MACE-MPA-0 (machine-learned potential) run on BaHfP2O8 (P-3m1) finished: lowest zone-center optical phonon frequency (negative if imaginary) = -39.52 cm⁻¹
r²SCAN+D3(BJ) run on YHBrI (P63mc), -2% uniaxial strain along [0001] finished: volume = 24 Å^3/atom
SevenNet-l3i5 (machine-learned potential) run on CdTiBr6 (R-3) finished: volume = 30 Å^3/atom
HSE06 hybrid DFT run on aluminium monoxycarbide (R-3m) finished: ΔH_f = -1.4 eV atom⁻¹
rVV10 run on 1T-hafnium(IV) sulfide, +1.5% [1-100]/[11-20] shear strain finished: lowest zone-center optical phonon frequency (negative if imaginary) = 134.8 cm⁻¹, average lattice thermal conductivity at 300 K = 10.28 W m⁻¹ K⁻¹, lattice contribution to the thermal conductivity normal to the c axis at 300 K = 13.84 W m⁻¹ K⁻¹, lattice thermal conductivity (κ_xx + κ_yy + κ_zz)/3 at 300 K with one isotope per element = 10.34 W m⁻¹ K⁻¹
HSE06 hybrid DFT run on Cu2HgGeS2Se2 (C2) finished: calculated smallest direct gap = 0.833 eV, hole effective mass m_h* harmonically averaged over directions = 0.247 m0
HSE06+D3(BJ) run on NbZrS2Te2 (Cm) finished: lowest zone-center optical phonon frequency (negative if imaginary) = 90.45 cm⁻¹
HSE06 hybrid DFT run on ScFeGa5 (P4/mmm) finished: volume = 16 Å^3/atom
BLYP run on Hf2VMo2 (R-3m) finished: calculated bandgap = 0.0 eV
optB86b-vdW run on Ti2CSn (R-3m) finished: ΔH_f = -0.8 eV atom⁻¹
HSE06 hybrid DFT run on Ta3Mo2 (R-3m) (remark: without LO-TO splitting) finished: maximum zone-center phonon frequency (no LO-TO splitting) = 248 cm⁻¹
DFT (PBEsol) run on SnZn3Se3Te (P3m1) finished: hole effective mass m_h* harmonically averaged over directions = 0.251 m0